Compound, Space group, System, Method, Remark, Result
InSb, -, C_Sb center, r2SCAN+rVV10, -, "Q_Bader(C), q = -1 -1.29 e"
polar orthorhombic HfO2, Pca21, C_Hf center, DFT-r2SCAN, this charge state isn't settled, "Q_Bader(C), q = -4 0.02 e"
C on O's site in a stack of orthorhombic Hf0.5Zr0.5O2 between W(001) electrodes with 6.0 more O per nm², -, "electrode plane in contact with the oxide, interface 1, first shell of 1 W + 2 Zr, defect coverage 7.5×10¹³ cm⁻²", DFT-PBEsol, one site in one model; the defect moves or rebonds away from this site, charge state of the C atom by Bader charge partitioning -1.35 e
GaSb, -, C_Ga center, r2SCAN+rVV10, this charge state isn't settled, "Q_Bader(C), q = +1 -1.06 e"
c-BN, -, C_B center, DFT-r2SCAN, -, "Q_Bader(C), q = +1 1.11 e; Q_Bader(C), q = 0 0.93 e; Q_Bader(C), q = -1 0.41 e"
2H-MoTe2, P63/mmc, C_Te center, r2SCAN+rVV10, -, "Q_Bader(C), q = 0 -1.05 e; Q_Bader(C), q = -1 -1.08 e"
YAG (Y3Al5O12), Ia-3d, C_i center, DFT-r2SCAN, this charge state isn't settled, "Q_Bader(C), q = 0 -0.31 e"
ordered PbZr0.5Ti0.5O3, R3m, "C_Pb center, site 3a, first coordination shell 9 × O, average site–O distance 2.77 Å", DFT-r2SCAN, this charge state isn't settled, "Q_Bader(C), q = +2 2.32 e; Q_Bader(C), q = 0 1.14 e; Q_Bader(C), q = -3 -0.29 e; Q_Bader(C), q = -4 -0.66 e"
C on N's site in a stack of monoclinic ZrO2(010) between TiN(001) electrodes with 5.5 more O per nm², -, "site in the electrode's interface layer (interface 1), CN(Ti) = 5, 9.2×10¹³ cm⁻²", DFT-HSE06, one site in one model, charge state of the C atom by Bader charge partitioning -1.76 e
alpha-TeO2, P41212, C_i center, DFT-r2SCAN, this charge state isn't settled, "Q_Bader(C), q = +4 2.31 e; Q_Bader(C), q = +2 2.35 e; Q_Bader(C), q = 0 0.59 e; Q_Bader(C), q = -1 0.10 e; Q_Bader(C), q = -2 -0.39 e"
monoclinic ZrO2, P21/c, interstitial C, DFT-r2SCAN, -, "Q_Bader(C), q = +4 2.27 e; Q_Bader(C), q = +2 1.18 e; Q_Bader(C), q = +1 0.60 e; Q_Bader(C), q = 0 0.07 e"
ZnSe, -, C_Se center, DFT-r2SCAN, -, "Q_Bader(C), q = 0 -1.14 e; Q_Bader(C), q = -1 -1.23 e; Q_Bader(C), q = -2 -1.37 e"